Task: estimate the r²SCAN result for Co6BaAs2 [P4/mmm, no. 123] (under biaxial strain of +2.4% in the (001) plane).
Answer: electronic DOS in a window of about ±0.2 eV centered on the Fermi energy 0.826 states/eV per atom, degree of spin polarisation around E_F -51.08 % and highest spin moment of any atom 2.080 Bohr magnetons

Task: estimate the LDA result for NiFe3Si4 [R3, no. 146] (at a pressure of 7.5 GPa).
Answer: electronic DOS in a window of about ±0.2 eV centered on the Fermi energy 0.704 states/eV per atom, degree of spin polarisation around E_F -28.17 % and highest spin moment of any atom 0.470 Bohr magnetons

Task: estimate the GGA-PBEsol result for InSc2S [R3m, no. 160] (+3.38% shear deformation between [0001] and [1-100]).
Answer: electronic DOS in a window of about ±0.2 eV centered on the Fermi energy 0.546 states/eV per atom, Fermi-surface average of v_F 3.594 10⁵ m/s, energy relative to the unstrained structure 4.020 meV/atom and stress in shear 1.894 GPa

Task: estimate the r²SCAN result for Ge6SiC [P3m1, no. 156] (under biaxial strain of -1.2% in the (0001) plane).
Answer: electronic DOS in a window of about ±0.2 eV centered on the Fermi energy 0.064 states/eV per atom, energy relative to the unstrained structure 3.878 meV/atom and mean in-plane normal stress in the tension-positive convention -2.558 GPa

Task: estimate the GGA-PBEsol result for CuPtBa2 [R3m, no. 160].
Answer: electronic DOS in a window of about ±0.2 eV centered on the Fermi energy 0.912 states/eV per atom and Fermi-surface average of v_F 3.038 10⁵ m/s

Task: estimate the r²SCAN result for Mg2LaSi2 [P-3m1, no. 164].
Answer: electronic DOS in a window of about ±0.2 eV centered on the Fermi energy 0.566 states/eV per atom, shear modulus (VRH average) 29.54 GPa, Young's modulus (Voigt–Reuss–Hill average) 75.99 GPa, elastic stiffness constant C11 97.86 GPa, elastic stiffness constant C12 42.37 GPa and elastic stiffness constant C13 40.78 GPa

Q: What does optB86b-vdW give for AlAg2BaSe4 [I222, no. 23]?
A: The electronic DOS in a window of about ±0.2 eV centered on the Fermi energy is 0.341 states/eV per atom.

Task: estimate the mBEEF result for Ni3Pd3Fe2 [Pmmm, no. 47] (under biaxial strain of -3% in the (001) plane).
Answer: electronic DOS in a window of about ±0.2 eV centered on the Fermi energy 0.585 states/eV per atom, degree of spin polarisation around E_F -56.48 % and highest spin moment of any atom 3.327 Bohr magnetons

Q: What does GGA-PBEsol give for Ta2Hf3C3N2 [I4/mmm, no. 139]?
A: The electronic DOS in a window of about ±0.2 eV centered on the Fermi energy is 0.303 states/eV per atom, the shear modulus (VRH average) is 196.9 GPa, the Young's modulus (Voigt–Reuss–Hill average) is 483.2 GPa, the elastic stiffness constant C11 is 548.7 GPa, the elastic stiffness constant C12 is 234.1 GPa and the elastic stiffness constant C13 is 119.0 GPa.

Task: estimate the r2SCAN+D3(BJ) result for ordered W0.6Mo0.4Ru [P4/mmm, no. 123].
Answer: electronic DOS in a window of about ±0.2 eV centered on the Fermi energy 0.942 states/eV per atom

Q: What does mBEEF give for CoPd3 [P6_3/mmc, no. 194] (under biaxial strain of +1.5% in the (0001) plane)?
A: The electronic DOS in a window of about ±0.2 eV centered on the Fermi energy is 1.132 states/eV per atom, the degree of spin polarisation around E_F is -78.06 % and the highest spin moment of any atom is 2.277 Bohr magnetons.
In experiments on unstrained CoPd3 (phase not stated), the ordered moment is 1.92 μB (for Co, neutron diffraction).

Q: What does BLYP give for Ba2CaTaO6 [C2/m] (+1% biaxial strain in the (001) plane)?
A: The electronic DOS in a window of about ±0.2 eV centered on the Fermi energy is 0.932 states/eV per atom.

Task: estimate the r²SCAN result for Pd4Ni2Ge3 [Amm2, no. 38] (under biaxial strain of -2% in the (001) plane).
Answer: electronic DOS in a window of about ±0.2 eV centered on the Fermi energy 0.298 states/eV per atom

Q: What does GGA-PBEsol give for Ga2In2BAs5 [R3m, no. 160] (under biaxial strain of -4.5% in the (0001) plane)?
A: The electronic DOS in a window of about ±0.2 eV centered on the Fermi energy is 0.100 states/eV per atom, the energy relative to the unstrained structure is 42.63 meV/atom and the mean in-plane normal stress in the tension-positive convention is -6.857 GPa.

Task: estimate the GGA-PBEsol result for Rh5Cr [P4/mmm, no. 123] (ε_[100] = -2.4%, uniaxial).
Answer: electronic DOS in a window of about ±0.2 eV centered on the Fermi energy 1.123 states/eV per atom, energy relative to the unstrained structure 12.01 meV/atom and σ (uniaxial, tension positive) -12.54 GPa

Q: What does LDA give for Cu4CdS5 [I-4, no. 82]?
A: The electronic DOS in a window of about ±0.2 eV centered on the Fermi energy is 0.720 states/eV per atom.

Q: What does LDA give for Al3Pt2Nb [P4/mmm, no. 123]?
A: The electronic DOS in a window of about ±0.2 eV centered on the Fermi energy is 0.426 states/eV per atom.

Task: estimate the r²SCAN result for Ga3In2N2Sb3 [R3m, no. 160].
Answer: electronic DOS in a window of about ±0.2 eV centered on the Fermi energy 0.179 states/eV per atom

Task: estimate the MS-PBEl result for K2TiN2 [P-3m1] (-2.4% biaxial strain in the (0001) plane).
Answer: electronic DOS in a window of about ±0.2 eV centered on the Fermi energy 0.428 states/eV per atom

Task: estimate the GGA-PBEsol result for CoNi2InSb [P-6m2].
Answer: electronic DOS in a window of about ±0.2 eV centered on the Fermi energy 0.882 states/eV per atom, shear modulus (VRH average) 58.13 GPa, Young's modulus (Voigt–Reuss–Hill average) 154.1 GPa, elastic stiffness constant C11 243.0 GPa, elastic stiffness constant C12 155.4 GPa and elastic stiffness constant C13 66.39 GPa

Q: What does rev-vdW-DF2 give for MoNb2Te6 [C2/m, no. 12] ((100) plane strained biaxially by +1%, remaining dimensions unchanged) (remark: doubtful)?
A: The electronic DOS in a window of about ±0.2 eV centered on the Fermi energy is 0.354 states/eV per atom.

Task: estimate the vdW-DF2 result for tricobalt nitride [P6_322, no. 182] ((11-20) plane strained biaxially by -1.5%, remaining dimensions unchanged).
Answer: electronic DOS in a window of about ±0.2 eV centered on the Fermi energy 1.299 states/eV per atom, degree of spin polarisation around E_F -31.83 % and highest spin moment of any atom 0.598 Bohr magnetons

Q: What does GGA-PBEsol give for Hf2O [P-3m1, no. 164]?
A: The electronic DOS in a window of about ±0.2 eV centered on the Fermi energy is 0.250 states/eV per atom and the Fermi-surface average of v_F is 6.315 10⁵ m/s.

Q: What does HSE give for delafossite CoPdO2?
A: The electronic DOS in a window of about ±0.2 eV centered on the Fermi energy is 0.077 states/eV per atom.